Calculated properties

compound & case & method & remark & change in the electrostatic potential step ΔV (vacuum above minus vacuum below) [V] & change in the valence band offset (boron phosphide's edge minus the polar layer's) [eV] & change in the conduction band offset (boron phosphide's edge minus the polar layer's) [eV] & change in the mean electrostatic potential at boron phosphide's atoms relative to the polar layer's [V] \\
\hline
monolayer boron phosphide on a polar monolayer of α-In2Se3-type Ga2Se3 & 2×2 on √3×√3 cells, rotated by 30°, the polar layer strained to fit, as the polar layer's dipole switches from away from boron phosphide to toward it & optB86b-vdW & not checked against measurements & 2.153 & -0.965 & -1.486 & 0.988 \\